DFT results

r2SCAN with HSE06 band edges gives P vacancy in SrGe2P2 in P42mc a unpaired electrons (charge +1) of 0.00, a unpaired electrons (charge 0) of 1 and a unpaired electrons (charge -1) of 0.00.
r2SCAN with HSE06 band edges predicts that the O$_{\mathrm{i}}$ defect in ordered Hf$_{0.75}$Zr$_{0.25}$O$_2$ in P1 (under the most favorable growth conditions for the defect) has a formation energy with Fermi level at valence band top (charge +2) of 1.85 eV, a formation energy with Fermi level at valence band top (charge +1) of 1.94 eV, a formation energy with Fermi level at valence band top (charge 0) of 2.72 eV, a formation energy with Fermi level at valence band top (charge -1) of 5.34 eV and a formation energy with Fermi level at valence band top (charge -2) of 7.16 eV.